[sX-LDA] RaCd2As2 [P-3m1]: calculated maximum bandgap in the neighbourhood of the Fermi energy = 0.422 eV, calculated energy gap between occupied and unoccupied states = 0.422 eV
[HSE06] MgSc₂Se [R3̄m, No. 166], (112̄0) surface, 5.4 Å thick: calculated band gap = 0.00 eV
[PBEsol] CrMoCN [P3m1, No. 156]: B_0 = 367 GPa
[PBEsol] NbReS2Te2 [Imm2]: average DOS within approximately ±0.4 eV of the Fermi level = 0.536 states/eV per atom, Hill-averaged shear modulus G_H = 21.19 GPa, E_VRH = 57.03 GPa, Poisson's ratio (Hill) = 0.345, isotropic aggregate V_P = 3.473 km s⁻¹, S-wave velocity of the polycrystalline material = 1.687 km s⁻¹
[PBEsol] PtAuGa2 [Pmc21], (110) surface, 9.3 Å film: electron work function = 4.33 eV
[PBEsol] Sc₆AgTe₂ [P6̄2m, No. 189], neutral silver on the tellurium site (Ag_{Te}), 27-atom supercell: average DOS within approximately ±0.4 eV of the Fermi level = 1.237 states/eV per atom
[LDA] BaCaZn [P4/nmm, No. 129] (remark: doubtful: it includes the strain energy of another functional's geometry): ΔH_f = -0.01 eV/atom
[r2SCAN+SOC] VTaC2 [P3], neutral C interstitial, 36-atom cell: average DOS within approximately ±0.4 eV of the Fermi level = 0.420 states/eV per atom
[r2SCAN] Ti₅MnIr₆ [P2/m, No. 10], vanadium on the titanium site (next to 8 Ir and 4 Ti), substituted fraction x = 1/10 (remark: not the ground state): average DOS within approximately ±0.4 eV of the Fermi level = 0.530 states/eV per atom, spin polarisation near the Fermi level = -0.57 %, net spin magnetisation per cell = 10.33 Bohr magnetons, maximum site-projected spin moment = 3.976 Bohr magnetons
[SOGGA] Mg₇In₂Ga [P3m1, No. 156], neutral magnesium vacancy (V_{Mg}) (next to 3 Ga, 3 In and 8 Mg), 40-atom supercell, referenced to the pure elements: defect formation energy = 0.13 eV
[PBEsol] AlSnO3 [P-31m]: harmonic mean of the directional hole effective masses = 0.481 m_0, Hill-averaged shear modulus G_H = 46.19 GPa, E_VRH = 121.4 GPa, elastic stiffness constant C11 = 235.7 GPa, elastic stiffness constant C12 = 78.22 GPa
[HISS] MgCdZn₃Te₅, (010)-oriented film, slab thickness of about 9 Å, indexed in the ordered cell, Te atoms nearest the surface replaced with O: calculated direct band gap = 2.390 eV
[r2SCAN] La₂Ni₃AlGe₄ [C222, No. 21], silicon on the germanium site (Si_{Ge}) (site 1 of 3), substituted fraction x = 1/12: substitutional energy = -0.23 eV
[WC] Mg₂Cd₃Se₂Te₃ [I4̄m2, No. 119] (remark: doubtful: it includes the strain energy of another functional's geometry): ΔH_f = -0.62 eV/atom
[r2SCAN] Ba2MgUO6 [Fm-3m], H substituting for O, 1 in 18 (remark: doubtful: it includes the strain energy of another functional's geometry): substitutional energy = 4.12 eV
[PET-OMat-S (machine-learned potential)] VRh2Ga [P4/mmm]: ΔH_f = -0.53 eV/atom
[r2SCAN] YScRhPt [P4mm, No. 99], neutral rhodium vacancy (V_{Rh}), 32-atom supercell, referenced to the pure elements: defect formation energy = 1.77 eV
[HSE06] open-framework Si (Si24) [Cmcm, No. 63], rhodium on a lattice site (Rh_{Si}) (site 3 of 3), substituted fraction x = 1/36: substitutional energy = 0.74 eV
[HSE06] Ga₁₃CN [R3m, No. 160]: Debye temperature Θ_D from the average sound velocity = 358.1 K
[PBEsol] Pt₄Pd₅Ge₄ [I4/m, No. 87], (101) surface, 11.1 Å thick: electron work function = 4.97 eV
[SOGGA] Mg₃LaY₂Zn₆In₃ [C2, No. 5]: average DOS within approximately ±0.4 eV of the Fermi level = 0.502 states/eV per atom
[HSE06] Ga₄PAsSb₂ [I4̄, No. 82], sulfur on the phosphorus site (S_{P}), substituted fraction x = 1/4: calculated maximum bandgap in the neighbourhood of the Fermi energy = 0.990 eV, calculated energy gap between occupied and unoccupied states = 0.000 eV
[PET-OMat-S (machine-learned potential)] TiW2 [Fd-3m], neutral Ti-on-W antisite, 24-atom cell, Ti-rich: defect formation energy = 0.15 eV
[r2SCAN] Sr₂ZnS₃ [Pnma, No. 62], arsenic on the sulfur site (As_{S}) (site 2 of 3), substituted fraction x = 1/24: net spin magnetisation per cell = 1 Bohr magnetons, maximum site-projected spin moment = 0.376 Bohr magnetons